Calculated properties

Crystal; Case; Theory; Result
cubic CdF2; substitutional indium impurity at the cadmium site, 1 in 8; DFT (PBE); "lattice constant a 5.495 Å; mean distance from the doped site to its 8 nearest neighbours 2.270 Å; change in volume per atom 0.831 %"
L10 PdAu; -; PET-MAD-S 1.6 (machine-learned potential); bulk modulus 142 GPa